DFT results

When La₄BiSb₂Te in P2/m, monoclinic is calculated with r²SCAN+rVV10, the elastic stiffness constant C11 is 98.7 GPa, the elastic stiffness constant C12 is 29.7 GPa, the elastic stiffness constant C13 is 44.1 GPa, the elastic stiffness constant C22 is 99.2 GPa, the elastic stiffness constant C23 is 44.4 GPa and the elastic stiffness constant C33 is 83.7 GPa.
We ran DFT (r2SCAN) on SrAu₂Ge in Cmcm, orthorhombic and found that its Au 5d electron count per atom (filled states) is 9.7, its Au 5d-band center vs. EF (occupied states) is -4.69 eV, its Ge 4s electron count per atom (filled states) is 1.7, its Ge 4s-band center vs. EF (occupied states) is -8.48 eV, its Ge 4p electron count per atom (filled states) is 3.3 and its Ge 4p-band center vs. EF (occupied states) is -3.19 eV.